DFT results

Q: What does revPBE give for the (11-20) surface of GaAl2AsSb2 [P3m1] (4.3 Å film)?
A: The ionization potential is 5.07 eV.

Task: estimate the GGA-PBE result for a 2D sheet of ordered GaSe0.5S0.5 (remark: doubtful).
Answer: ionization potential 5.90 eV

Q: What does PBE+D3 give for a neutral Ge_S center in a sheet of germanium monosulfide (32-atom supercell)?
A: The ionization potential is 4.99 eV.

Q: What does HSE06@PBE give for the (1 0 1) face of cadmium indium selenide [I-42m, tetragonal] (film thickness 10.4 Å)?
A: The ionization potential is 6.27 eV.

Task: estimate the optB88-vdW result for a sheet of Hf2ZrS6 [R-3] (2 layers).
Answer: ionization potential 6.78 eV

Q: What does GGA-PBEsol give for the (10-10) face of 4H-silicon carbide [P6_3mc, hexagonal] (d_slab = 10.7 Å, hydrogen termination)?
A: The ionization potential is 4.96 eV.

Task: estimate the GGA-PBE result for a film with its surfaces parallel to the (11-20) planes of magnesium silicon arsenide (with a thickness of about 10 Å, orientation given in the ordered crystal's own axes).
Answer: ionization potential 4.66 eV

Q: What does r²SCAN+rVV10 give for the (1 1 0) face of thortveitite-type cadmium pyroarsenate (film thickness 16.4 Å)?
A: The ionization potential is 7.58 eV.

Q: What does GGA-PBE give for the (110) surface of HfSiO4 [I41/amd] (9.3 Å film)?
A: The ionization potential is 7.88 eV.

Task: estimate the DFT-LDA result for the (1 0 0) face of monoclinic InGaO3 [C2/m, monoclinic] (film thickness 19.1 Å).
Answer: ionization potential 6.94 eV

Q: What does PW91 give for the (1 0 0) face of Tl2CdGeTe4 [I-42m, tetragonal] (film thickness 12.5 Å)?
A: The ionization potential is 5.19 eV.

Q: What does PBE+D3(BJ) give for a 2D sheet of Sn2GeSSe5 [Cm, monoclinic] (thickness of 3 layers) (remark: doubtful)?
A: The ionization potential is 5.88 eV.